{"formula": "amorphous HfO2 with 6.7 OH per nm²", "case": "reaction MoO2Cl2 → MoO2Cl* + Cl* at a full inhibitor layer of aniline (bound by aniline + OH* → C6H6N* + H2O; 4.2 per nm²), 1.19 nm² cell, gas at 10 Pa", "xc": "transition-state theory on r²SCAN+rVV10", "remark": "not checked against measurements; an unconfirmed saddle; in the adsorbed product the ligand only bridges to the surface; one patch of a glass that a learned potential made; the product can fall back, so it assumes a further step that takes 1 s; with estimated vibrations", "log10(net TOF / s⁻¹) at 250 °C, without competing reactions": -16.3, "log10(net TOF / s⁻¹) at 400 °C, without competing reactions": -15.7, "log10(net TOF / s⁻¹) at 550 °C, without competing reactions": -15.3}
{"formula": "hydrogenated a-SiCN containing 21 atom % H (Si46N32C26H28 supercell)", "case": "reaction Si-C + HF → Si-F + H-C of one molecule with one Si-C bond, lowest found in a search over such bonds", "xc": "r²SCAN+rVV10", "remark": "barely checked against measurements; the glass is a bond-switching model; this glass's gap and easiest reactions may be those of defects; probably about 0.2 eV too low, to judge by coupled cluster on molecules", "saddle-point energy (isolated molecule + pristine glass taken as zero) [eV]": 0.16}